Calculated properties

With HSE06, we obtain for C on O's site near the interface of amorphous SiO2 on amorphous InGaZnO4 (model 2) (6.6 Å into the amorphous InGaZnO4 from interface 1) (remark: one site in one model; one charge is only metastable; the glass itself may hold the carrier; includes a wider rearrangement of the stack; this method missed its lab check) a Fermi level above the amorphous InGaZnO4 VBM at which charge states +2 and +1 have equal formation energy of 2.82 eV and a Fermi level above the amorphous InGaZnO4 VBM at which charge states 0 and -1 have equal formation energy of 2.84 eV.